DFT results

Mg-Mo co-doped h-BN-like GaN (25% Mg, 8.33% Mo of cation sites), constrained to be planar (zero pressure, one Ga32Mg12Mo4N48 SQS) was studied in DFT (r2SCAN) (remark: not checked against measurements; an electronic state is unsure), where its unit-cell dimension a equals 3.402 Å and its lattice constant c equals 4.588 Å.

Within DFT-LDA, Pca2₁ HfO2 with 12.5% La on cation sites and compensating vacancies on 3.12% of O sites, dopants filling adjacent cation planes perpendicular to the b axis in turn (unstrained Hf28La4O62 supercell) (remark: not checked against measurements) is found to have a unit-cell dimension a of 5.216 Å, a b lattice parameter of 5.065 Å and a lattice constant c of 5.074 Å.

Within DFT-LDA, B1-phase AlN with Ga occupying 16.7% and Gd occupying 16.7% of cation sites (zero pressure, one Al32Ga8Gd8N48 SQS) (remark: not checked against measurements) is found to have a unit-cell dimension a of 4.247 Å.

w-GaN:Cr with Cr at 16.7% of cation sites (zero pressure, one Ga40Cr8N48 SQS) was studied in r²SCAN+rVV10 (remark: not checked against measurements), where its unit-cell dimension a equals 3.194 Å and its lattice constant c equals 5.146 Å.

rock salt Zn0.67Mg0.33O with S on 4.17% of the anion sites (zero pressure, one Zn32Mg16O46S2 SQS) was studied in r²SCAN+rVV10 (remark: not checked against measurements), where its unit-cell dimension a equals 4.276 Å.

Within DFT (PBEsol), B1-phase AlN with B occupying 4.17% and Gd occupying 4.17% of cation sites (zero pressure, one Al44B2Gd2N48 SQS) (remark: not checked against measurements) is found to have a unit-cell dimension a of 4.109 Å.

Within DFT-LDA, perovskite-phase KTaO3 with Na occupying 2 of the K sites in 8 formula units (one special quasirandom structure relaxed to zero stress, space group P4/mmm, pseudocubic a ≤ b ≤ c) (remark: not checked against measurements) is found to have a length of lattice vector a of 3.948 Å, a b-axis lattice constant of 3.948 Å, a lattice parameter c of 3.948 Å, a V/Z of 61.55 Å³ and an average bond angle at anions shared by neighboring octahedra of 179.5 degrees.

Within DFT (PBEsol), zinc blende AlN with Ca on 8.33% of the cation sites and Sn on 8.33% of the cation sites (stress-free, one quasi-random Al40Ca4Sn4N48 cell) (remark: not checked against measurements) is found to have a unit-cell dimension a of 4.488 Å.

ZnO, layered hexagonal, buckling suppressed by constraint, Ti dopant on 4.17% and compensating V_cation on 4.17% of cation sites (zero pressure, one Zn44Ti2O48 SQS) was studied in DFT (PBEsol) (remark: not checked against measurements), where its unit-cell dimension a equals 3.410 Å and its lattice constant c equals 4.480 Å.

rock-salt MgO with 2 Ti for Mg and 2 Mg vacancies in 16 formula units (lowest arrangement found, stress-free, space group C2/m, pseudocubic axes a ≤ b ≤ c) was studied in r²SCAN+rVV10 (remark: not checked against measurements), where its length of lattice vector a equals 4.177 Å, its b-axis lattice constant equals 4.178 Å, its lattice parameter c equals 4.234 Å, its V/Z equals 18.47 Å³ and its max. cell-angle deviation from 90° equals 0.8 degrees.

Within DFT (PBEsol), rock salt AlN with In on 12.5% of the cation sites and Gd on 12.5% of the cation sites (stress-free, one quasi-random Al36In6Gd6N48 cell) (remark: not checked against measurements) is found to have a unit-cell dimension a of 4.292 Å.

Within r²SCAN+rVV10, B1-phase AlN with Be occupying 16.7% and Si occupying 16.7% of cation sites (zero pressure, one Al32Be8Si8N48 SQS) (remark: not checked against measurements) is found to have a unit-cell dimension a of 3.978 Å.

Within r²SCAN+rVV10, perovskite-phase SrZrO3 with 2 bismuth substituted for strontium and 1 strontium vacancy for every 8 formula units (most stable of the arrangements considered, mechanically free, symmetry Pm, pseudocubic a, b, c from shortest to longest) (remark: not checked against measurements) is found to have a length of lattice vector a of 4.086 Å, a b-axis lattice constant of 4.088 Å, a lattice parameter c of 4.112 Å, a V/Z of 68.68 Å³, an average bond angle at anions shared by neighboring octahedra of 154.4 degrees and a max. cell-angle deviation from 90° of 0.2 degrees.

Within DFT (r2SCAN), zinc blende GaN co-doped with 25% Zn and 25% Ge on the cation sites (zero pressure, one Ga24Zn12Ge12N48 SQS) (remark: not checked against measurements) is found to have a unit-cell dimension a of 4.506 Å.

Within DFT-LDA, h-BN-like BeO with 50% Mg substitution on the cation sublattice, layers constrained to be planar (zero pressure, one Be24Mg24O48 SQS) (remark: not checked against measurements) is found to have a unit-cell dimension a of 3.084 Å and a lattice constant c of 4.316 Å.

zinc blende AlN co-doped with 12.5% Ga and 12.5% La on the cation sites (zero pressure, one Al36Ga6La6N48 SQS) was studied in DFT (r2SCAN) (remark: not checked against measurements), where its unit-cell dimension a equals 4.532 Å.